Computed values

| formula | symmetry | functional | remark | magnetic moment [μ_B/atom] |
|---|---|---|---|---|
| AgCdCuS4Si | Pc | r2SCAN+rVV10 | - | 0.0 |
| BeNi2 | I4/mmm | DFT (PBEsol) | - | 0.0 |
| silver(II) hexafluoroantimonate | P-1 | r2SCAN+rVV10 | the magnetic order is undecided | 0.0 |
| IrNi3Si8 | Pm-3m | r2SCAN meta-GGA | - | 0.0 |
| C3Hf2Nb | P-3m1 | r2SCAN+rVV10 | - | 0.0 |
| Ag3Y2 | I4/mmm | r2SCAN meta-GGA | - | 0.0 |
| LiS6Ti3 | P-3m1 | r2SCAN+rVV10 | - | 0.0 |
| In5Pd2Sc4 | Pbam | r2SCAN meta-GGA | - | 0.0 |
| Mn2Pb3Rh | Cmmm | r2SCAN meta-GGA | - | 0.0 |
| calcite CaCO3 | R-3c | r2SCAN meta-GGA | - | 0.0 |
| Th2Tl | I4/mcm | r2SCAN meta-GGA | - | 0.0 |
| InKSe2 | Fdd2 | r2SCAN+rVV10 | - | 0.0 |